Simulation summary

Task: estimate the HSE06 result for β-CuB4O7 (010) (terminated by O over 2 B (out of B2O4), Cu, 4 O (out of B2O4) and 2 O, from the bulk band edges).
Answer: E_vac − E_VBM 7.66 eV

Q: What does r²SCAN give for the (001) surface of Sn2OF5 in C2/m (ending in half a plane of Sn over F, from the bulk band edges)?
A: The E_vac − E_VBM is 7.01 eV.

Task: estimate the r²SCAN result for Li3LaAs2 (0001) in P-3m1 (terminated by half a plane of Li over Li and As, from the bulk band edges).
Answer: E_vac − E_VBM 3.25 eV

Task: estimate the r²SCAN result for the (11-20) surface of La4Ge3S12 in R3c (ending in S (out of LaS2) over LaS (out of LaS2) and GeS, from the bulk band edges).
Answer: E_vac − E_VBM 6.41 eV